Simulation summary

| formula | symmetry | case | measured | functional | remark | result |
|---|---|---|---|---|---|---|
| Ag3AsS4 | Pmn2_1 | hole transport | - | r2SCAN+SOC | The undoped crystal's own electrons and holes change the coefficient by 10 μV/K or more up to 10¹⁹ per cm³ at 900 K, and the second set's often at heavier doping and lower temperature too. Those values hang on the gap, and on giving electrons and holes the same relaxation time. r2SCAN usually makes a gap too narrow. HSE06 gives these bands a gap of 1.56 eV | Seebeck coefficient at 900 K (doping 1e+18 per cm³) 101 μV/K; Seebeck coefficient at 900 K (doping 1e+19 per cm³) 533 μV/K; Seebeck coefficient at 900 K (doping 1e+20 per cm³) 352 μV/K; Seebeck coefficient at 900 K (doping 1e+21 per cm³) 167 μV/K |
| Cd4Te3S | Pmm2 | - | - | r2SCAN+SOC | The undoped crystal's own electrons and holes change the coefficient by 10 μV/K or more up to 10¹⁸ per cm³ at 900 K, and the second set's often at heavier doping and lower temperature too. Those values hang on the gap, and on giving electrons and holes the same relaxation time. r2SCAN usually makes a gap too narrow. HSE06 gives these bands a gap of 1.15 eV | undoped Seebeck coefficient (600 K) -450 μV/K; undoped Seebeck coefficient (900 K) -312 μV/K |
| clerite (MnSb2S4) | - | at 300 K | - | DFT (r2SCAN) | - | median free path (heat carriers) 16 nm; median speed (heat carriers) 1.8 km/s; median lifetime (heat carriers) 9.7 ps |
| In3GaF6 | Fmmm | - | - | DFT (r2SCAN) | has imaginary modes | electronic permittivity 4.86; refractive index 2.21; birefringence 0.619; reflectance below the gap 0.141; electronic polarisability 23.9 Å³ per formula unit; highest polar longitudinal frequency 497 cm-1 |
| AsTeSe3 | P2_1/m | mobile electrons | - | HSE06+SOC | - | Seebeck coefficient at 900 K (doping 1e+18 per cm³) 5 μV/K; Seebeck coefficient at 900 K (doping 1e+19 per cm³) 5 μV/K; Seebeck coefficient at 900 K (doping 1e+20 per cm³) 6 μV/K; Seebeck coefficient at 900 K (doping 1e+21 per cm³) 10 μV/K |
| Be2Sn2AsP3 | C2 | - | - | DFT (r2SCAN) | - | rms displacement at 298 K (Be, a) 0.092 Å; rms displacement at 298 K (Be, b) 0.094 Å; rms displacement at 298 K (Be, c) 0.094 Å; rms displacement at 298 K (Sn, a) 0.083 Å; rms displacement at 298 K (Sn, b) 0.082 Å; rms displacement at 298 K (Sn, c) 0.082 Å |
| TmBi2O4Br | P4/mmm | hole transport | - | hybrid DFT (HSE06) | - | highest power factor over relaxation time (300 K) 12 ×10¹⁰ W/(m K² s); highest power factor over relaxation time (600 K) 36 ×10¹⁰ W/(m K² s); highest power factor over relaxation time (900 K) 56 ×10¹⁰ W/(m K² s) |
| CoCrS3 | P2_1/m | at 300 K | - | DFT (r2SCAN) | - | cubic forces at classical thermal displacements percent of harmonic 15; four phonon percent of heat carrying phonons scattering 3; tunnelling percent of conductivity 1 |
| MgPSeS2 | C2/m | - | - | r2SCAN+rVV10 | - | nearest neighbours (P–S) 2.03 Å; nearest neighbours (P–Se) 2.19 Å; nearest neighbours (Mg–S) 2.62 Å |
| face-centered cubic Co | - | at 300 K | Co (hcp, P63/mmc): thermal conductivity = 96 W/(m K) | DFT (r2SCAN) | metallic, and in good metals electrons carry most of the heat; the lattice part leaves out scattering by electrons, so may be too high | electronic thermal conductivity by Wiedemann Franz at 300 K (PBEsol) 350 W/(m K); lattice thermal conductivity 58 W/(m K); isotopically pure lattice thermal conductivity 58 W/(m K); lattice thermal conductivity in 100 nm grains 42 W/(m K); lattice thermal diffusivity 16 mm²/s; isochoric heat capacity 3.51 MJ/(m³ K); heat capacity weighted anharmonic linewidth percent of frequency 0.58 |
| Ag2Cr2O7 | P-1 | - | - | r2SCAN+SOC | The undoped crystal's own electrons and holes change the coefficient by 10 μV/K or more up to 10¹⁸ per cm³ at 900 K, and the second set's often at heavier doping and lower temperature too. Those values hang on the gap, and on giving electrons and holes the same relaxation time. r2SCAN usually makes a gap too narrow. HSE06 gives these bands a gap of 2.42 eV | undoped carriers of each sign (900 K) 2.4e+17 per cm³ |
| MnFe(PO4)2 | Pmn2_1 | - | - | r2SCAN+U | - | mean on site force constant (Mn) 304 N/m; mean on site force constant (Fe) 256 N/m; mean on site force constant (P) 969 N/m; mean on site force constant (O) 347 N/m |
| wurtzite AlSb | P63mc | at 600 K | - | r2SCAN+rVV10 | - | lattice thermal conductivity within one 100 nm grain (a) 8.8 W/(m K); lattice thermal conductivity within one 100 nm grain (b) 8.8 W/(m K); lattice thermal conductivity within one 100 nm grain (c) 8.1 W/(m K) |
| SrIn2 | P63/mmc | - | - | DFT (r2SCAN) | - | plasma energy (a) 1.8 eV; plasma energy (c) 1.1 eV |
| BaSrInNbO6 | F-43m | mobile electrons | - | r2SCAN+SOC | - | Seebeck coefficient at 300 K (doping 1e+18 per cm³) -759 μV/K; Seebeck coefficient at 300 K (doping 1e+19 per cm³) -561 μV/K; Seebeck coefficient at 300 K (doping 1e+20 per cm³) -364 μV/K; Seebeck coefficient at 300 K (doping 1e+21 per cm³) -175 μV/K |
| AlB2-type ScB2 | P6/mmm | - | - | DFT (r2SCAN) | - | resistivity rise at 300 K 0.56 % per K; resistivity at 77 K 0.22 μΩ cm; resistivity of 8nm wire along best of three axes at 300 K 20 μΩ cm; current weighted mean free path at 300 K 13 nm; Drude lifetime at 300 K 18 fs; electronic thermal conductivity by Wiedemann Franz at 300 K 84 W/(m K) |